Crystal  Space group  Case  Functional  Remark  Calculated E_g [eV]  lab value
cubic Cs2CuInI6  Fm-3m  under 4 GPa pressure  BLYP  -  0.00  -
SnMgO2  -  two-dimensional (2D) nanosheet, biaxial in-plane strain ε = -1%  LDA  doubtful: it relaxed to a cell whose proportions differ from the given one's by over 8%  2.01  -
orthorhombic germanium selenide  -  -  HSE  -  1.17  band gap 1.16 eV (orthorhombic)
alpha-copper indium diselenide  -  -  HSE  -  0.77  band gap 1.05 eV (chalcopyrite, p-type)
monoclinic ordered Sn0.5Si0.5O2  P2  +1.5% axial strain in the [010] direction  GGA-PBEsol  -  2.68  -
alpha-cesium lead bromide  -  -  SCAN  -  1.90  -
cubic strontium stannate  Pm-3m  under 20 GPa pressure  GW (G0W0 from PBE)  -  4.66  SrSnO3 (perovskite, Pnma) at ambient pressure: optical gap 4.06 eV
tetragonal K2TaSbO6  P4/mmm  under 10 GPa pressure  optB86b-vdW  -  1.08  -
rhombohedral ordered Mg0.75Zn0.25O  R-3m  under 9 GPa pressure  WC  -  3.61  -
tetragonal AgNiSn  I4/mmm  -  GGA-PBE  -  0.00  -
tetragonal dihafnium nitride  P4_2/mnm  +3.6% (001) biaxial strain, out-of-plane dimension fixed  AM05  -  0.00  -
KLaSn2O6  Cmmm  on the lattice of KLaTi2O6  PBE0  -  5.80  -